Within MACE-MPA-0 (machine-learned potential), the La_Y defect in Y2RuNi (P4/mmm, tetragonal) (1-in-16 replacement) is found to have an energy of substitution of 0.40 eV.

A slab model of the (10-10) surface of MgIn2As2 (≈10-Å-thick layer with the outermost In substituted by Al, indices in the ordered crystal's lattice basis) was studied in HSE03 (remark: doubtful), where its mean density of states in a window of roughly ±0.2 eV centred on EF equals 0.540 states/eV per atom.

Ag2CuAl2 (R3m, rhombohedral) was studied in EAM (force field), where its Voigt–Reuss–Hill shear modulus equals 33.59 GPa, its Hill-averaged Young's modulus equals 91.03 GPa, its elastic constant C11 equals 163.0 GPa, its elastic constant C12 equals 85.47 GPa, its elastic constant C13 equals 73.52 GPa and its elastic constant C33 equals 153.4 GPa.

Zn2SnSe4 (P-42m) was studied in DFT-r2SCAN, where its ΔHf equals -0.64 eV/atom.

Within HSE06+D3(BJ), the Ca_Li defect in LiO8 (P-1, triclinic) (1-in-4 replacement) (remark: doubtful: a missing or small moment may come from starting with too little spin, or none) is found to have a mean density of states in a window of roughly ±0.4 eV centred on EF of 0.126 states/eV per atom.

Within DFT-r2SCAN, the Cd_In defect in InVSe2 (P-6m2, hexagonal) (1-in-9 replacement) is found to have a mean density of states in a window of roughly ±0.4 eV centred on EF of 0.548 states/eV per atom.

Within rVV10, a sheet of GaAlS3 (Cmc21) (1 layer) is found to have an ionization energy of 6.89 eV.

BaIrGaO6 (P312) was studied in MACE-MPA-0 (machine-learned potential), where its K0 equals 74 GPa.

A slab model of the (11-20) surface of BaMgAu2 (≈14-Å-thick layer with the outermost Au substituted by Pd, indices in the ordered crystal's lattice basis) was studied in HSE12, where its work function Φ equals 2.95 eV.

Within DFT-HSE06, CsNaHgTe2(100) surface (I-4m2, tetragonal) (film thickness 4.8 Å) is found to have an electron affinity (EA) of 2.66 eV.

The neutral Va_Rb defect in RbGeBr2I (P2_1/m, monoclinic) (30 atoms/cell) was studied in DFT-PBEsol, where its total magnetic moment per cell equals 0.999 μB and its maximum site-projected spin moment equals 0.130 μB.

Within DFT-r2SCAN, C substituting for S in Pd2InS3 (P-3m1) (1 in 18) is found to have a mean density of states in a window of roughly ±0.4 eV centred on EF of 0.332 states/eV per atom.

Within DFT-r2SCAN, K2BaBiH (P2/m, monoclinic) is found to have a lattice constant a of 5.294 Å, a unit-cell parameter b of 5.299 Å and a c-axis lattice parameter of 5.781 Å.

Ti5Se8 (C2/m, monoclinic) was studied in DFT-HSE06 (remark: doubtful: the k-mesh, or the interpolation on it, may be too coarse), where its mean density of states in a window of roughly ±0.4 eV centred on EF equals 0.420 states/eV per atom.

Cu2SiSe3 (Imm2, orthorhombic) was studied in DFT-HSE06 (remark: doubtful), where its theoretical lowest direct band-gap energy E_dir equals 0.564 eV.

Within PET-MAD-S 1.6 (machine-learned potential), NaTl2AlF6 (Fm-3m, cubic) is found to have a polycrystalline longitudinal elastic wave velocity vl of 3.490 km/s, a transverse sound velocity vt of the polycrystalline aggregate of 1.816 km/s and an elastic-constant Debye temperature TD of 249.4 K.